DFT results

GdInO3 (P63cm), temperature: 400
functional: PBEsol
remark: without scattering by spins
lattice thermal conductivity along the most conductive direction at 400 K from the Boltzmann transport equation with PBEsol: 9.00 W/mK
average κL at 400 K without isotope scattering (PBEsol, phonon BTE): 8.44 W/mK
κL along a at 400 K (PBEsol, phonon BTE): 7.97 W/mK
b-axis lattice thermal conductivity κ_lat at 400 K (PBEsol, phonon BTE): 7.97 W/mK
phonon contribution to the thermal conductivity along c at 400 K (Peierls–Boltzmann equation, GGA-PBEsol): 9.00 W/mK